First-principles data

Task: estimate the MS-B86bl result for the (010) LaYPt₂ surface [Amm2, #38] (11.5 Å thick film).
Answer: work function 3.01 eV

Q: What does MEAM (force field) give for Pd₅Ni₇ [C2/m, #12]?
A: The bulk modulus is 187 GPa.

Q: What does r2SCAN meta-GGA give for the Mg_{In} defect (6-fold site) in In₇Sn₃ [P6₃mc, #186] (1 out of 28)?
A: The substitution energy is -0.40 eV.

Q: What does vdW-DF-cx give for Cd₂SnGeAs₄ [C2, #5] (remark: doubtful: it includes the strain energy of another functional's geometry)?
A: The energy of mixing from CdSnAs2 and CdGeAs2 in the I-42d structure is 2.488 meV/atom.